Computed values

Within DFT (PBEsol), a (11-20) film of CaLa2Ir (about 8 Å thick (on the ordered crystal's own axes)) is found to have a density of states within about 0.2 eV of the Fermi level of 1.153 states/eV per atom.
the (0 0 1) TaPd2 surface (space group #139) (8.4 Å thin film) was studied in DFT (PBEsol), where its density of states within about 0.2 eV of the Fermi level equals 0.918 states/eV per atom.
The (11-20) surface of Mn4AlC2As (space group P-6m2) (5.8 Å film) was studied in hybrid DFT (HSE06), where its density of states within about 0.2 eV of the Fermi level equals 0.283 states/eV per atom, its spin polarisation near the Fermi level equals -11.09 % and its largest spin moment on one atom equals 3.107 μB.
Within DFT (r2SCAN), the (1 1 0) Y3Ag2Al surface (space group #123) (7.5 Å thin film) is found to have a density of states within about 0.2 eV of the Fermi level of 1.022 states/eV per atom.